DFT results

tetragonal Ca₂Pt₃Ga₄Ge [P-4m2]
functional: r2SCAN
V/N: 19.0 Å³/atom

monoclinic AcON [C2/m]
functional: HSE06
largest sphere-integrated N moment magnitude: 0.28 Bohr magnetons

ZnO [Pm-3n]
functional: r2SCAN shifted to the HSE06 gap
n(0): 1.80
ε_inf: 3.25
optical constant n at 589 nm: 1.89
photon energy at which the direct absorption coefficient reaches 1 μm⁻¹: 2.70 eV
computed absorption onset relative to the band gap: 0.00 eV
photon energy at which the direct absorption coefficient reaches 10 μm⁻¹: 3.47 eV
expt.: ZnO (wurtzite, P63mc): electronic permittivity 3.7 (298 K); ZnO (zincite, P63mc): refractive index 2.013 (at 589 nm)

triclinic MgTi₅S₁₀ [P-1]
functional: r2SCAN
C44: 36.5 GPa
C55: 48.2 GPa
C66: 29.4 GPa
C14: 6.5 GPa
C15: -1.5 GPa
C16: 1.9 GPa

orthorhombic CuF₂ [Cmmm]
functional: HSE06
computed direct gap Eg^dir: 4.70 eV

rhombohedral Ta₃AsP₆O₂₄ [R3]
functional: r2SCAN
electron DOS mass mde: 4.9 m_e
effective density of states in the conduction band at 300 K: 2.7e+20 cm⁻³
spacing of the two lowest CBs: 0.00 eV
hole effective mass: 7.2 m_e
hole density-of-states effective mass: 12 m_e
effective density of states for holes at T = 300 K: 1.1e+21 cm⁻³

ScWMoO6 [P-31c]
functional: r2SCAN+U shifted to the HSE06 gap
n(0): 2.46
ε_inf: 6.07
optical constant n at 589 nm: 2.83
optical anisotropy Δn in the long-wavelength limit: 0.091
Δn at 589 nm: 0.027
photon energy at which the direct absorption coefficient reaches 1 μm⁻¹: 2.23 eV

MoP2O7 [Pa-3]
functional: r2SCAN+U
Js: 0.16 T

tetragonal SrFeSn₃ [I4mm]
functional: r2SCAN
DOS at the Fermi level (SOC included): 0.59 per eV per atom

trigonal Rb₃Li₂HgF₉ [P-3m1]
functional: r2SCAN
mn* parallel to the (001) plane: 3.8 m_e
me* along c: 6.1 m_e

C8H4F4O [P21/c]
functional: r2SCAN+rVV10
formation energy per atom: -0.63 eV/atom

MgFeRh4Zn2 [P4/mmm]
functional: r2SCAN
bulk elastic modulus: 179 GPa